Computed values

Crystal & System & Method & Remark & log10 of the probability of reaction per impinging gas molecule at 300 °C, provided the layer does not block it \\
\hline
CH$_3$CH(CH$_3$)OH* dissociating to CH$_3$C(CH$_3$)OH* + H* on Rh(111) at 2.5 Me-amd/nm² & 1.57 nm² cell, Me-amd: N,N'-dimethylacetamidinate & harmonic transition-state theory on optB88-vdW//rev-vdW-DF2 & the same calculation in rev-vdW-DF2 missed its lab check on clean surfaces' barriers; any barrier to entering the layer is left out; may be too fast, as any rise to the separated fragments isn't counted & -4.5 \\
loss of one H atom from adsorbed Ir(CH$_2$CHCH$_2$)(CO)$_3$ to the Ir(211) surface, leaving Ir(CH$_2$CHCH)(CO)$_3$* and H*, at a hydrogen precoverage of 5.5 atoms per nm² & slab cell with a surface area of 1.82 nm² & harmonic transition-state theory on RPBE//rev-vdW-DF2 & may be too fast, as any rise to the separated fragments isn't counted & -2.6 \\
reaction Ru(EtCp)(dmpd)* → Ru(dmpd)* + (EtCp)* on Ru(10-15) precovered with 5.9 O per nm² & 1.69 nm² cell, dmpd: 2,4-dimethylpentadienyl & harmonic transition-state theory on r²SCAN+rVV10//rev-vdW-DF2 & the same calculation in rev-vdW-DF2 missed its lab check on clean surfaces' barriers; the barrier may be far too high, as the path may not begin at the reactant's lowest pose; the layer rearranges into a higher form than its reference, and a lower one may exist; the search may have missed a lower arrangement of the layer; may be too fast, as any rise to the separated fragments isn't counted & 0.0 \\
surface reaction MoI$_4$_ads → MoI$_3$_ads + I_ads on Mo(110) with 7.1 × 10¹⁴ cm⁻² of preadsorbed CH$_3$ & slab cell with a surface area of 1.12 nm² & harmonic transition-state theory on rev-vdW-DF2 & this method missed its lab check on clean surfaces' barriers; the layer rearranges into a higher form than its reference, and a lower one may exist; may be too fast, as any rise to the separated fragments isn't counted & -1.2 \\